r²SCAN+D4 predicts that the (001) surface of TaNi5Te2 [I4/mmm] (no spin) has a surface energy per unit area of 0.2 J/m2. r²SCAN+rVV10 gives PdSeO3 [P21/m] a bulk modulus of 30 GPa. PBEsol gives MgZn2N2 [#164] (face: (0 0 1)) a surface energy weighted by Wulff facet area fractions of 0.99 J/m2, a proportion of the equilibrium particle surface occupied by the dominant facet type of 32 %, a Wulff shape flatness of 1.49, a crystal elongation from the Wulff construction of 1, an ECS sphericity of 0.90 and a formation energy E_f of 5 nm NPs of -0.175 eV atom⁻¹. r²SCAN predicts that Co4AlGe3 [#146] has a maximum local magnetic moment of 0.88 μB, a μ_0M of 0.36 T, an absolute spin polarisation at the Fermi level of 98 % and a FM stabilisation energy against the most favourable competing order of 9 meV per magnetic atom.